Simulation summary

We ran HSE06 hybrid DFT on an Al atom (bonded to 4 O at 1.70 to 1.89 Å; 0.7 Å into the amorphous InGaZn4O7 from the interface) in a stack of a-Al2O3/a-InGaZn4O7 stack (remark: one small model of the interface) and found that its intrinsic-atomic-orbital (IAO) charge of Al (ground state) is 1.28 e.
When an Al atom (bonded to 4 O at 1.70 to 1.86 Å; 1.6 Å into the amorphous Al2O3 from the interface) in a stack of a-Al2O3/SnO(001) is calculated with HSE06 on HSE06+D3(BJ) geometries (remark: one small model of the interface), the intrinsic-atomic-orbital (IAO) charge of Al (ground state) is 1.35 e.
We ran HSE06 on HSE06+D3(BJ) geometries on an Al atom (bonded to 6 O at 1.84 to 2.04 Å; 6.1 Å into the amorphous Al2O3 from the interface) in a stack of a-Al2O3 on monolayer WSe2 (remark: one small model of the interface) and found that its intrinsic-atomic-orbital (IAO) charge of Al (ground state) is 1.27 e.
We ran HSE06 hybrid DFT on an Al atom (bonded to 4 O at 1.73 to 1.81 Å; 1.8 Å from the defect's centre; 1.5 Å into the amorphous Al2O3 from the interface at the Ga face (0001) of GaN) at an O vacancy (charge +2; 2.7 Å into the amorphous Al2O3 from the interface at the Ga face (0001) of GaN) in a stack of Al2O3 layer on the (0001) surface of GaN (remark: one small model of the interface; the glass has partly ordered; includes a wider rearrangement of the stack; atoms move off their sites) and found that its intrinsic-atomic-orbital (IAO) charge of Al (ground state) is 1.33 e.
When an Al atom (bonded to 5 O at 1.79 to 2.04 Å; 1.7 Å from the defect's centre; 2.0 Å into the amorphous Al2O3 from the interface) at an O vacancy (charge +2; 0.3 Å into the amorphous Al2O3 from the interface) in a stack of a-ZrO2/a-Al2O3 stack is calculated with HSE06 hybrid DFT (remark: one small model of the interface; includes a wider rearrangement of the stack; atoms move off their sites; the defect has rebonded away from its first site), the intrinsic-atomic-orbital (IAO) charge of Al (ground state) is 1.31 e.
We ran HSE06 hybrid DFT on an Al atom (bonded to 4 O at 1.74 to 1.75 Å; 5.6 Å into the amorphous Al2O3 from the interface) in a stack of a-HfO2/a-Al2O3 stack (remark: one small model of the interface) and found that its intrinsic-atomic-orbital (IAO) charge of Al (ground state) is 1.37 e.
We ran HSE06 hybrid DFT on an Al atom (bonded to 5 O at 1.77 to 2.05 Å; 3.2 Å into the amorphous Al2O3 from the SiO2/Al2O3 interface nearest the channel's lower face) in a stack of (001) silicon with Al2O3 over an interlayer of SiO2 (remark: one small model of the interface) and found that its intrinsic-atomic-orbital (IAO) charge of Al (ground state) is 1.35 e.
We ran HSE06 hybrid DFT on an Al atom (bonded to 5 O at 1.78 to 1.95 Å; 5.3 Å into the amorphous Al2O3 from the interface) in a stack of Al2O3 layer on the (110) surface of In0.5Ga0.5As (remark: one small model of the interface; the alloy is an ordered stand-in) and found that its intrinsic-atomic-orbital (IAO) charge of Al (ground state) is 1.35 e.